DFT results

r²SCAN with HSE06 band edges gives Co vacancy in CoAsS (space group Pmn21) (remark: further charges may be stable) a zero-phonon line for hole capture in charge state -2 of 0.41 eV, a Franck–Condon relaxation energy on hole trapping by the -2 charge state of 0.07 eV, a peak emission energy Eem for hole capture at charge -2 (if radiative) of 0.34 eV and a PL FWHM (300 K, hole capture, initial charge -2) of 0.15 eV. DFT-HSE06 gives the complex formed by a Si-on-C antisite defect and Si-site Al (Si_C–Al_Si) in 4H-SiC (space group P63mc) (remark: Al_Si–Si_C(+5) may not be converged) a complex binding energy for Fermi level at the valence band maximum (positive if bound) of 1.68 eV. r²SCAN with HSE06 band edges predicts that the Hg vacancy (V_Hg) in Al1 Cu1 Hg2 S4 (space group I-4) (multiplicity 2, Wyckoff letter c, fractional position 0, 0.5, 0.25) has a (0/−) thermodynamic transition level above the valence band edge of 0.23 eV, a (0/−) thermodynamic transition level below the conduction band edge of 1.10 eV, a (−/2−) thermodynamic transition level above the valence band edge of 0.24 eV and a (−/2−) thermodynamic transition level below the conduction band edge of 1.10 eV. r²SCAN with HSE06 band edges predicts that Ag-site Sr (Sr_Ag) in Ag2 Ba1 S2 (space group P-3m1) has a (+/0) thermodynamic transition level above the valence band edge of 1.95 eV and a (+/0) thermodynamic transition level below the conduction band edge of 0.01 eV.